Simulation summary

Al2In13Ga9Se24 (P31m), close pair by HSE12 (remark: doubtful: it includes the strain energy of another functional's geometry) => E_int of the pair (< 0 for attraction) 0.163 eV
In7PdSb8 (#8), near configuration by r2SCAN+rVV10 (remark: doubtful) => E_int of the pair (< 0 for attraction) -0.054 eV
Sr4Pt2Cu6PbAs7 (#8), mid pair by MACE-MPA-0 (machine-learned potential) (remark: doubtful: the cells may differ in a second way, such as a distortion that only some of them made, so their differences needn't come from the stated change) => E_int of the pair (< 0 for attraction) -0.096 eV
Ga5SnP2As2Sb2 (Cm), far pair by MACE-MPA-0 (machine-learned potential) => E_int of the pair (< 0 for attraction) 0.134 eV